First-principles data

| Crystal | Symmetry | System | Functional | Remark | Result | lab value |
|---|---|---|---|---|---|---|
| wolframite-type MgMoO4 | P2/c | - | DFT-HSE06 | without LO-TO splitting | highest zone-center phonon frequency 933 cm-1 | - |
| Ga2BP3N8 | R3, no. 146 | - | fully quasi-harmonic phonons in HSE06 (with r2SCAN's k-mesh correction) | - | mean linear thermal expansion at 300 K in the full quasi-harmonic approximation by HSE06 1.9 10⁻⁶/K | - |
| Cs3Ba2W2O8(AsO4) | P-1, no. 2 | - | r2SCAN0 | - | calculated band gap 6.30 eV | - |
| CaWN2 | P63/mmc | - | DFT-r2SCAN | - | mean linear thermal expansion at 300 K in the full quasi-harmonic approximation by r2SCAN 5.2 10⁻⁶/K; share of the positive part of the expansion at 300 K that modes with a negative Grüneisen parameter cancel, by r2SCAN 0.00 %; ratio of the lattice thermal conductivity to the linear expansion at 300 K in r2SCAN 12.84 MW/m | - |
| Li2SiAs2 (010) surface | Fdd2, no. 43 | - | DFT-r2SCAN | - | ionization energy 4.90 eV | - |
| SrSbO2I | Cmcm, no. 63 | - | r2SCAN+rVV10 | - | bulk modulus 47 GPa | - |
| 1T-SnSe2 | - | - | PBEsol, with HSE06's band energies | - | acoustic phonons' share of the electrons' resistance, to the nearest 5% 15 %; momentum relaxation time of electrons 29 fs; electron mobility from full matrix elements, along the best axis 190 cm²/(V s); size of the Seebeck coefficient with 10¹⁸ electrons per cm³, by that model 450 μV/K; electrons' density-of-states mass on HSE06's bands 1.04 mₑ; electron mobility in the basal plane 170 cm²/(V s) | - |
| SiC | Pbca | start: r²SCAN, carriers: holes | G0W0@r2SCAN, with spin-orbit coupling where it matters, averaged at 300 K, over all directions | - | mean hole mass by G0W0 1.13 mₑ | SiC (4H, P63mc): hole mass = 1 m_e (density-of-states) |
| Pd3Pt2In3 | Cmmm, no. 65 | - | DFT-r2SCAN | - | spin polarisation of the current, negative for the minority spin 0.00 %; lowest plasma frequency of any direction 4.24 eV; highest plasma frequency of any direction 5.01 eV; resistivity times mean free path 16.6 10⁻¹⁶ Ω m²; resistivity times mean free path, along the best axis 14.3 10⁻¹⁶ Ω m²; resistivity times mean free path, along the worst axis 18.1 10⁻¹⁶ Ω m² | - |
| MgSc7N8 | Fm-3m | - | DFT-r2SCAN | - | net magnetic moment 0.00 μB/atom | - |
| La2Bi2Ti3O12 | I4/mmm, no. 139 | - | DFT-HSE06 | - | calculated least direct gap 3.91 eV; calculated band gap with spin-orbit coupling 3.45 eV; density 7.16 g/cm³; energy above competing phases 7 meV/atom | - |
| NiO | Fm-3m, no. 225 | temperature: 300 | DFT-HSE06 | - | share of the heat-carrying phonons' scattering that is by four-phonon collisions at 300 K by the Boltzmann equation in HSE06 10.5 %; free path beyond which half of the heat is carried at 300 K by the Boltzmann equation in HSE06 164.2 nm | - |